DFT results

compound & system & method & remark & result \\
\hline
hydroxylated α-quartz SiO2(0001) surface with a geminal silanol density of 9.7 OH/nm² & etch step (*O)2Si(OH)2 + HF(g) + HF(g) → (*O)2SiF(OH) + HF(g) + H2O(g) (HF replacing OH, with a second HF as the proton's relay), surface unit cell of 1.44 nm² & r2SCAN+rVV10 & this method missed its lab check on barriers & activation barrier (from the adsorbed state) 0.66 eV; transition-state energy (relative to the separated reactants) -0.38 eV; reverse barrier (from the adsorbed products) 0.96 eV; overall barrier (largest rise from any state to a later one, desorption included) 1.22 eV \\
β-Si3N4(0001) with 6.0 NH2 and 6.0 NH per nm² & etch step (*N)2(*NH)SiF + H2(g) → (*N)2SiHF···*NH2 (H2 adding across the Si-N back bond (to *NH)), 1.50 nm² cell & RPBE//r2SCAN+rVV10 & r2SCAN+rVV10 missed its lab check on barriers & activation barrier (from the adsorbed state) 2.85 eV; transition-state energy (relative to the separated reactants) 2.87 eV; reverse barrier 0.90 eV \\
otherwise H-covered Si(001)-2×1 & reaction SiH2CH3* → SiH* + CH4(g) (elimination from an adsorbed fragment; the group's CH3 leaves with one of its own H atoms) at the two atoms of one dimer (Ge-SiH2CH3 and Ge-H), 2.36 nm² cell & ωB97M-V//r2SCAN+rVV10 with a CCSD(T) cluster correction & not checked against measurements & activation barrier 2.92 eV; reverse barrier (from the adsorbed products) 1.21 eV \\
TiN(111), with a full layer of O in the places of the next N, and H on one O in three & reaction O-H* + MoOCl4 → O-MoOCl3* + HCl, 0.93 nm² cell & optB88-vdW//r2SCAN+rVV10 & r2SCAN+rVV10 missed its lab check on barriers; a lower path may exist; includes a rearrangement of the surface & activation barrier (from the adsorbed state) 0.70 eV \\
otherwise H-covered Ge(001)-2×1 & reaction AsH2C(CH3)3(g) → AsHC(CH3)3* + H* (dissociative adsorption) at the two atoms of one dimer (bare Ge and bare Ge), 2.56 nm² cell & HSE06-D3(BJ)//r2SCAN+rVV10 & r2SCAN+rVV10 missed its lab check on barriers & activation barrier (from the adsorbed state) 0.69 eV; transition-state energy (relative to the separated reactants) -0.72 eV; reverse barrier 1.51 eV \\
Si(111):H with one H per top Si & etch step (*Si)SiH(OH)2 + HF(g) + H2O(g) → *SiH + H2O(g) + SiHF(OH)2(g) (HF breaking the last Si-Si back bond, with H2O as the proton's relay), surface unit cell of 1.15 nm² & RPBE//r2SCAN+rVV10 & r2SCAN+rVV10 missed its lab check on barriers; a lower path may exist & activation barrier (from the adsorbed state) 2.05 eV; transition-state energy (relative to the separated reactants) 1.47 eV; reverse barrier (from the adsorbed products) 2.90 eV \\
bilayer-stepped 4H-SiC(000-1), otherwise H-saturated & reaction Cl* + H* → HCl(g) (recombinative desorption) at an atom of a step's edge and the lower terrace's nearest (Si-Cl and C-H), surface cell area 2.62 nm² & rev-vdW-DF2//r2SCAN+rVV10 & r2SCAN+rVV10 missed its lab check on barriers; the saddle may be that of another motion & activation barrier 4.03 eV; reverse barrier (from the adsorbed products) -0.03 eV; overall barrier (largest rise from any state to a later one, desorption included) 4.46 eV \\
OH-terminated α-Al2O3(0001) with a bridging-OH coverage of 15.3 per nm² & reaction O-H* + (O)2HfCl2* → (O)3HfCl* + HCl (later ligand exchange; following O-H* + HfCl4 → O-HfCl3* + HCl and then O-H* + O-HfCl3* → (O)2HfCl2* + HCl; the grafted Hf is bonded to two O and two OH of the surface), surface cell area 1.37 nm² & HSE06-D3(BJ)//r2SCAN+rVV10 & r2SCAN+rVV10 missed its lab check on barriers; no saddle was found & activation barrier 1.31 eV; overall barrier (largest rise from any state to a later one, desorption included) 1.31 eV \\